Calculated properties

KZnAs (P63/mmc) | HSE06 hybrid DFT | calculated band gap: 1.2 eV
NaLa(CO₃)₂ (Pmc2₁) | HSE06 hybrid DFT | calculated band gap: 5.7 eV
fluorite UO₂ | r2SCAN meta-GGA | calculated band gap: 0.4 eV [experiment: band gap = 1.87 eV (approximate value)]
CaTi(BO₃)₂ (R3̄) | HSE06 hybrid DFT | calculated band gap: 4.9 eV
Rb₂LiVS₄ (Fddd) | an optimally tuned hybrid with spin-orbit coupling | calculated band gap: 3.4 eV
Bi₄MnFe₃O₁₂ (P1) | HSE06 hybrid DFT | calculated band gap: 2.8 eV
CuCdGaS₃ (Cm) | DD-r²SCANH with spin-orbit coupling | calculated band gap: 1.6 eV
CaLaFeSnO6 (Pc) | HSE06 hybrid DFT | calculated band gap: 3.8 eV
Sr₆FeRh₃O₁₂ (R32) | r²SCAN+U | calculated band gap: 1.3 eV
NaAlTe₂ (I4/mcm) | HSE06 with spin-orbit coupling | calculated band gap: 1.9 eV
K₂SiN₂ (Ibam) | HSE06 hybrid DFT | calculated band gap: 3.2 eV
AgBC4N4 (P-43m) | HSE06 hybrid DFT | calculated band gap: 6.0 eV
triclinic Mn₄Al₁₁, NSP calculation | r2SCAN meta-GGA | calculated band gap: 0.0 eV
SrWN₃ (P1) | HSE06 hybrid DFT | calculated band gap: 2.0 eV
KInTe₂ (I4/mcm) | HSE06 hybrid DFT | calculated band gap: 1.8 eV
AgAsO₂ (C2) | HSE06 hybrid DFT | calculated band gap: 3.6 eV
Ca3Ir2Ge3 (Cmcm) | HSE06 hybrid DFT | calculated band gap: 0.0 eV
Zn₃Al₂S₆ (R3) | r2SCAN meta-GGA | calculated band gap: 3.2 eV
C₄H₄N₈ (P2₁/c) | DD-r²SCANH | calculated band gap: 5.8 eV
Rb3AuGe4 (Pmmn) | evGW0 | calculated band gap: 1.7 eV
CaLa₂Se₄ (I4̄2d) | HSE06 hybrid DFT | calculated band gap: 2.6 eV
Ba2(O2)F2 (C2/m) | HSE06 hybrid DFT | calculated band gap: 5.1 eV
Ca3MoO6 (R-3) | HSE06 hybrid DFT | calculated band gap: 4.0 eV
Al₅Sb₃Te₃ (Pmm2) | HSE06 hybrid DFT | calculated band gap: 1.5 eV
perovskite YScO₃ | HSE06 hybrid DFT | calculated band gap: 6.3 eV [experiment: YScO3 (amorphous): band gap = 6.0 eV (film)]
antiperovskite Na₃OBr | HSE06 hybrid DFT | calculated band gap: 3.4 eV
O3-NaScO₂ (R3̄m) | HSE06 hybrid DFT | calculated band gap: 5.8 eV
Na₆(PO₄)₂·H₂O (C2/c) | HSE06 hybrid DFT | calculated band gap: 6.6 eV
Mg₂SeS (R3m) | GW (G0W0 from HSE06) | calculated band gap: 4.9 eV
Ca5SeS4 (I4/mmm) | HSE06 hybrid DFT | calculated band gap: 3.2 eV
V₃Ru₄Si (P4/mmm) | r2SCAN meta-GGA | calculated band gap: 0.0 eV
AlPS₄ (P222) | HSE06 hybrid DFT | calculated band gap: 3.7 eV